Computed values

Compound	System	Theory	ΔE_mix vs. isostructural 2D Sc2Sb2Se3Te3 and 2D Sc2Sb2S3Te3 [meV per atom]
Sc2Sb2SeS2Te3	sheet	PET-OMat-S (machine-learned potential)	-7.818